Computed values

YAuC₂ in Amm2, lattice parameters set to YRhC₂ values
functional: HSE06 hybrid DFT
mean density of states in a window of roughly ±0.2 eV centred on E_F: 0.183 states/eV per atom
Fermi-surface average of v_F: 6.372 10⁵ m/s

CuCd2GaS4 in I-4
functional: SCAN
remark: doubtful: it includes the strain energy of another functional's geometry
formation energy: -0.7 eV/atom

SnSi₃Ge₆ in Cm, external pressure of 8 GPa
functional: HSE06 hybrid DFT
lattice constant a: 20.31 Å
unit-cell parameter b: 3.908 Å
c: 5.534 Å
theoretical density: 5.017 g/cm3
average nearest-neighbor distance: 2.353 Å
minimum first-shell distance around Si: 2.333 Å

LaInSiSn in Pmmm
functional: PET-OMAD-S (machine-learned potential)
Hill-averaged shear modulus G_H: 29.60 GPa
VRH Young's modulus: 77.85 GPa
ν (Hill average): 0.315
isotropic aggregate V_P: 3.962 km s⁻¹
S-wave velocity of the polycrystalline material: 2.060 km s⁻¹
θ_D^el: 238.5 K

In₂Al₂Te₅S in Cm
functional: rVV10
highest phonon frequency at q = 0 for the cell used in the calculation: 339.5 cm^-1
mean density of states in a window of roughly ±0.4 eV centred on E_F: 0.189 states/eV per atom

fcc Cu, applied [001]–[110] shear of +5.4%
functional: rSCAN
remark: doubtful
energy difference ΔE with respect to the unstrained lattice: 9.331 meV atom⁻¹

Sc4Zr in I4/m
functional: GGA-PBEsol
min. optical phonon freq. at Γ (imag. as negative): 121.2 cm^-1
phonon-limited basal-plane resistivity at room temperature: 70.34 μΩ·cm
c-axis resistivity due to electron-phonon scattering at room temperature: 67.41 μΩ·cm
electron-phonon coupling constant λ: 0.540
electron MFP at room temperature: 2.323 nm

Cu₄S₃O in I-42m
functional: HSE06 hybrid DFT
calculated bandgap energy: 0.0 eV

Pb4SnTe5 in R-3m
functional: SOGGA
formation energy: -0.3 eV/atom

HfZr₂Rh₆Ga₃ in Immm, external pressure of 7.5 GPa
functional: DFT-LDA
mean density of states in a window of roughly ±0.4 eV centred on E_F: 0.306 states/eV per atom

TiNbPtAl5 in Pmm2
functional: GGA-PBEsol
incompressibility: 137 GPa

PtNbSe₄ in P2/m
functional: r2SCAN+D3(BJ)
min. optical phonon freq. at Γ (imag. as negative): -115.8 cm^-1

Sc₂GaC in P6₃/mmc
functional: GGA-PBEsol
mean density of states in a window of roughly ±0.2 eV centred on E_F: 0.675 states/eV per atom

Ti₂TaMo₃ in Pm
functional: SOGGA
volume per atom: 16 Å³/atom

ZrTi₄C₅ in I4/m
functional: SCAN
remark: doubtful: it includes the strain energy of another functional's geometry
formation energy: -1.0 eV/atom

BaRu₂GeAs in I4mm
functional: GGA-PBEsol
electron-phonon resistivity at 300 K: 22 μΩ·cm